1. PbAl$_{2}$HfO$_{6}$ [P4/mmm, #123]: PBEsol conduction-band effective mass 0.48 m_0
2. cubic Cs$_{2}$AgBiCl$_{6}$: LDA conduction-band effective mass 0.36 m_0